Calculated properties

r2SCAN + Boltzmann transport with a constant relaxation time run on hexagonal YCuIn (P-62m), r²SCAN geometry (remark: this method missed its lab check on Hall coefficients for a constant mean free path; so anisotropic that a polycrystal's value can lie far from the mean) finished: ordinary low-field Hall coefficient R_H for B ∥ a at 295 K (negative for electrons) = 2.42 ×10⁻¹⁰ m³/C, normal Hall coefficient at 295 K in a weak magnetic field parallel to c (negative for n-type conduction) = 21.8 ×10⁻¹⁰ m³/C, directional mean of the ordinary Hall coefficient for ω_cτ ≪ 1 at 295 K (R_H < 0 for electrons) = 8.87 ×10⁻¹⁰ m³/C
r2SCAN+rVV10 run on a-TiO2 (4.1 OH/nm²), reaction Mo(NtBu)2(NMe2)2 → Mo(NtBu)2(NMe2)* + NMe2* (Mo(NtBu)2(NMe2)2 = bis(tert-butylimido)bis(dimethylamido)molybdenum), slab cell with a surface area of 1.46 nm² (remark: not checked against measurements; one patch of a glass that a learned potential made) finished: reaction energy to the adsorbed products, relative to the separated reactants = -1.54 eV
B3LYP-D4/C-PCM run on second TS in the Ti-O bond-breaking reaction of the TiO2 model cluster TiF3-OTi(OH)3 with HF2⁻(aq), 3 further explicit waters, etchant at 1 mol/L, a path on which the metal first binds the new group; at this point: Ti-F forms and H transfer finished: distance between the central Ti and the leaving O = 1.812 angstrom, magnitude of the imaginary wavenumber = 84 cm-1, length of the partially formed Ti-F bond = 2.884 angstrom, angle between the forming bond and the leaving-group bond = 71 degrees
r2SCAN-D4/SMD//B3LYP-D4 with no outer waters run on aqueous conversion of [Ba(NO3)(H2O)8]⁺ (distorted capped square antiprismatic, singlet, ligand bound by 1 O) to [Ba(NO3)(H2O)7]⁺ (capped square antiprismatic, singlet, ligand bound by 2 O), balanced by liquid water; ligand, in any protonation state: nitrate (remark: not checked against measurements) finished: standard Gibbs energy difference (products − reactants) at 25 °C = -17.1 kJ/mol
a collision-limit estimate on CCSD(T)//PBE0-D3(BJ) with Lindemann falloff run on gas-phase reaction SiCl3OCH3 → SiCl3O + CH3 (remark: not checked against measurements) finished: log10 of the upper-bound rate coefficient in s⁻¹ (300 °C, 100 Pa N2 buffer gas) = -19.0
PBEsol on r2SCAN+rVV10 geometries run on a free-standing (110) film of 8 cation layers cut from polar orthorhombic (Pca21) Hf0.5Zr0.5O2, polar axis c, Hf and Zr in alternate planes, with 3 HF taken up on each face per 37 Å² cell (remark: not checked against measurements; sensitive to the arrangement of H) finished: magnitude of the vacuum-level offset between the two faces = 0.01 eV
transition-state theory on rev-vdW-DF2//r2SCAN+rVV10 run on a-Si3N4 surface bearing 4.3 NH2 groups and 4.3 NH groups per nm², bis(ethylcyclopentadienyl)ruthenium adsorbed on a full inhibitor layer of 2,2,6,6-tetramethyl-3,5-heptanedione (enol) (bound by Hthd + NH2* → C11H19O2* + NH3; 1.7 per nm²), slab cell with a surface area of 1.16 nm² (remark: not checked against measurements; one patch of a glass that a learned potential made; the slab has a lower form; with estimated vibrations) finished: Arrhenius desorption activation energy of the intact molecule at 250 °C = 0.61 eV, log10 of the molecular desorption rate constant in s⁻¹ at 150 °C = 10.9, log10 of the molecular desorption rate constant in s⁻¹ at 250 °C = 12.3
r2SCAN+rVV10 on rescaled r2SCAN geometries run on cubic RuAl (Pm-3m), Ar bound to the Ru vacancy (remark: not checked against measurements; the small cell strains the interstitial, raising its energy) finished: log₁₀ c_v for 50% Ar trapping at 100 °C (c_v in vacancies per host atom) = -82.1, log₁₀ c_v for 50% Ar trapping at 400 °C (c_v in vacancies per host atom) = -45.5, log₁₀ c_v for 50% Ar trapping at 800 °C (c_v in vacancies per host atom) = -28.5
r2SCAN-D4//ωB97X-D3(BJ) run on gas-phase protolysis Ir(EtCp)(cod) + CH3OH → Ir(CH3O)(cod) + EtCpH, EtCpH: 1-ethylcyclopentadiene, cod: 1,5-cyclooctadiene (remark: the same calculation in ωB97M-V missed its lab check on transition metals' reaction enthalpies) finished: enthalpy of reaction at 298 K = 168.7 kJ/mol
harmonic transition-state theory on optB88-vdW//rev-vdW-DF2 run on decomposition of the AlCl adsorbate to Al and Cl adatoms on molybdenum (110) (remark: the same calculation in rev-vdW-DF2 missed its lab check on barriers) finished: log10(k_f/s⁻¹) at 200 °C = 9.0, log10(k_f/s⁻¹) at 300 °C = 9.6, log10(k_f/s⁻¹) at 400 °C = 10.0, log10 of the backward rate constant in site⁻¹ s⁻¹ at 300 °C and unit coverages = 7.8, log10 of the reactive sticking coefficient at 300 °C = 0.0
ωB97M-V//ωB97X-D3(BJ) run on gaseous BMe2(OH2), name: aquadimethylboron finished: B 2p contribution to the orbital from which the electron is removed in vertical ionisation = 58 %, H 1s contribution to the orbital from which the electron is removed in vertical ionisation = 14 %, B 2s contribution to the orbital from which the electron is removed in vertical ionisation = 11 %, weight of the vertical-ionisation hole orbital outside the span of the occupied free-atom shells = 9 %, hole-orbital RMS radius (vertical ionisation) = 1.7 angstrom
binary-encounter-Bethe (BEB) theory on Hartree-Fock orbitals with an ωB97M-V threshold run on gaseous GaH3(PH3), name: trihydrido(phosphine)gallium (remark: not checked against measurements) finished: Maxwellian-averaged ionization rate coefficient at an electron temperature of 2 eV = 3e-16 m³/s, Maxwellian-averaged ionization rate coefficient at an electron temperature of 3 eV = 2.4e-15 m³/s, Maxwellian-averaged ionization rate coefficient at an electron temperature of 5 eV = 1.5e-14 m³/s, Maxwellian-averaged ionization rate coefficient at an electron temperature of 10 eV = 7.1e-14 m³/s